Calculated properties

| crystal | space group | system | theory | remark | result |
|---|---|---|---|---|---|
| 33R-SiC | R3m | -0.5% uniaxial strain along [1-100] | Tersoff (force field) | - | elastic strain energy 0.363 meV/atom; longitudinal stress in uniaxial tension (+) or compression (−) -2.249 GPa |
| hafnium niobium titanium oxide (Hf₂NbTiO₈) | P4̄2m | -1.6% axial strain in the [001] direction | MACE-MPA-0 (machine-learned potential) | - | elastic strain energy 3.236 meV/atom; longitudinal stress in uniaxial tension (+) or compression (−) -5.975 GPa |
| Ta5Nb | P2/m | -2.4% uniaxial strain along [001] | revPBE | doubtful: it includes the strain energy of another functional's geometry | elastic strain energy 14.16 meV/atom |
| barium lead zirconium oxide (BaPbZr₂O₆) | Pmm2 | +3% (100) biaxial strain, out-of-plane dimension fixed | GGA-PBEsol | - | elastic strain energy 22.91 meV/atom; mean in-plane stress (negative in compression) 7.694 GPa |
| zinc blende ZnSe | - | +2% strain along [111], no Poisson relaxation | Stillinger-Weber (force field) | - | elastic strain energy 3.018 meV/atom; longitudinal stress in uniaxial tension (+) or compression (−) 2.166 GPa |
| β-germanium(IV) nitride | - | +1.6% axial strain in the [0001] direction | r²SCAN | - | elastic strain energy 3.796 meV/atom; longitudinal stress in uniaxial tension (+) or compression (−) 6.085 GPa |
| GeBi₂Sb₂Te₇ | P3̄m1 | -4.5% strain along [112̄0], no Poisson relaxation | rev-vdW-DF2 | - | elastic strain energy 17.52 meV/atom; longitudinal stress in uniaxial tension (+) or compression (−) -3.968 GPa |
| BaPbHfZrO6 | Pmmm | +2% uniaxial strain along [010], other dimensions held | MACE-MPA-0+D3(BJ) (machine-learned potential) | - | elastic strain energy 4.918 meV/atom; longitudinal stress in uniaxial tension (+) or compression (−) 5.267 GPa |
| InSbTe₃ | - | nanosheet, -2% uniaxial strain along the shortest lattice vector | PET-MAD-S 1.6 (machine-learned potential) | doubtful: the cells may differ in a second way, such as a distortion that only some of them made, so their differences needn't come from the stated change | elastic strain energy -3.402 meV/atom; uniaxial stress (tension positive) -0.033 N/m |
| β-gallium(III) nitride | - | (001) in-plane biaxial strain of +0.75% | DFT-LDA | doubtful: it includes the strain energy of another functional's geometry | elastic strain energy 6.587 meV/atom |
| gallium aluminum arsenide (Ga₂AlAs₃) | P3m1 | (0001) in-plane biaxial strain of +2.4% | GGA-PBE | - | elastic strain energy 11.22 meV/atom; mean in-plane stress (negative in compression) 3.156 GPa |
| Ru4IrNi3 | Fmm2 | -3% biaxial strain in the (010) plane, other dimensions held | PET-OMat-S (machine-learned potential) | - | elastic strain energy 48.11 meV/atom; mean in-plane stress (negative in compression) -21.78 GPa |
| Ba2CaWO6 | Fm-3m | -0.8% biaxial strain in the (001) plane | PET-MAD-S 1.6 (machine-learned potential) | - | elastic strain energy 1.753 meV/atom; mean in-plane stress (negative in compression) -2.353 GPa |
| cubic gallium(III) arsenide | - | (110) in-plane biaxial strain of -1.5% | bond-order (force field) | - | elastic strain energy 4.795 meV/atom; mean in-plane stress (negative in compression) -2.279 GPa |
| Zn2SeTe | P3m1 | +3% uniaxial strain along [0001] | DFT-LDA | - | elastic strain energy 7.001 meV/atom; longitudinal stress in uniaxial tension (+) or compression (−) 3.042 GPa |
| MoSTe | R3m | +2.4% (0001) biaxial strain, out-of-plane dimension fixed | vdW-DF-cx | - | elastic strain energy 15.56 meV/atom; mean in-plane stress (negative in compression) 4.713 GPa |